Computed values

| formula | system | theory | remark | result |
|---|---|---|---|---|
| isolated slab with 6 metal-atom layers built from bulk antipolar Pbca ZrO2 in the (100) orientation | indexed on a 10.1 × 5.3 × 5.1 Å cell, at +1.5% biaxial strain, bare | r²SCAN+rVV10 | not checked against measurements; it may have no barrier to the lower form; only metastable | σ_surf along the 5.16 Å cell vector (tension-positive convention) -2.77 N/m; in-plane surface stress normal to the 5.16 Å lattice vector (positive = tensile) 0.00 N/m; magnitude of the surface shear stress along the 5.16 Å cell edge 0.00 N/m |
| the reaction MoOCl4* → MoCl4* + O* on Si-terminated tetragonal MoSi2(112) precovered with 7.3 H per nm² | 1.24 nm² cell | r²SCAN+rVV10//rev-vdW-DF2 | the same calculation in rev-vdW-DF2 missed its lab check on clean surfaces' barriers; the barrier may be too high, as the path starts above the reactants' lowest state; the surface itself rearranges; the layer rearranges into a higher form than its reference, and a lower one may exist; the clean surface's value is doubtful | change in transition-state energy from the clean surface, with both energies relative to the gas 1.59 eV |
| OH⁻ attack on a Si(OH)3-Ge(GeH3)3 cluster representing SiGe with Si–Ge bond rupture in aqueous medium | 3 further explicit waters, etchant at 1 mol/L, associative path | ωB97M-V/C-PCM//B3LYP-D4 | this method missed its lab check; ωB97M-V's barriers for Ge and SiGe are far above those from measured etch rates | Δ‡G at 25 °C (greatest increase from the reactants or any preceding local minimum) 49.4 kJ mol⁻¹; log10 k (Eyring, per bond, k in s⁻¹, 25 °C, 1 M etchant) 4.1 |
| β-silicon nitride | Si on the N site next to Si on the N site, charge +1, spin 1/2, on the N site with 3 Si at a mean 1.73 Å and the N site with 3 Si at a mean 1.73 Å, about C3 symmetry, nucleus: N with 3 Si at 1.72 to 1.74 Å, 3.15 Å from the atom with the most spin, mean of 6 alike | HSE06 hybrid DFT | this charge is never the stable one | ¹⁴N principal hyperfine coupling constant (smallest in magnitude) 0.93 MHz; ¹⁴N A-tensor eigenvalue of intermediate magnitude 0.94 MHz; largest-magnitude principal component of the nitrogen-14 hyperfine interaction 3.72 MHz; core spin-polarisation contribution to the ¹⁴N Fermi contact term -0.83 MHz |
| corundum (alumina) | native O interstitial next to Y incorporated on the Al sublattice, charge -1, spin 1/2, about C1 symmetry, nucleus: O with 3 Al at 1.79 to 1.90 Å and 1 Y at 2.11 Å, 3.86 Å from the atom with the most spin | DD-PBE0 on HSE06 geometries | this charge is never the stable one | a_iso(¹⁷O) -11.5 MHz; electron–nuclear dipolar coupling constant T for ¹⁷O (A∥ = A_iso + 2T) -5.26 MHz; nuclear quadrupole coupling constant of ¹⁷O 3.39 MHz; Voronoi spin population of the atom 0.026 electrons |
| a-HfSiO4 | reaction Hf-O + CH3OH → Hf-OCH3 + H-O of one molecule with one Hf-O bond, at one 1.87 Å bond picked for a low product, with the attacked Hf bonded to 6 O, and the leaving O to 2 Hf at an angle of 149° to the bond, at the transition state | r²SCAN+rVV10 | a learned potential made the glass; other bonds change too; the attacked bond doesn't fully break | Bader charge on Hf at the site of attack 2.65 e; Bader effective charge of the departing O atom -1.26 e; net Bader charge on the reacting molecule's O -1.24 e; Bader charge of the transferred hydrogen 0.62 e |
| cubic diamond (carbon) | substitutional Co atom, charge -2, spin 3/2, about Td symmetry, nucleus: Co with 4 C at 1.78 Å, part of the defect and with the most spin | PBEsol on HSE06 geometries | not checked against measurements | ⁵⁹Co nuclear quadrupole coupling constant 0.00 MHz |
| intermediate of the gas-phase silylation Rh(acac)(cod) + SiH2Cl2 → Rh(SiHCl2)(cod) + Hacac | singlet, whose only reacting bonds are the old Rh-O and the new Rh-Si; Hacac: acetylacetone (enol), acac: acetylacetonate, cod: 1,5-cyclooctadiene | ωB97X-D3(BJ) | - | S − ΣS(free reactants) at 298 K, 1 bar -171.5 J/(mol K); internuclear distance R(Rh–H) of the additional bond between the two reactant fragments 1.53 Å; Rh-H MBO (additional reactant–reactant bond) 0.83; Hirshfeld fragment charge (first reactant) 0.24 e |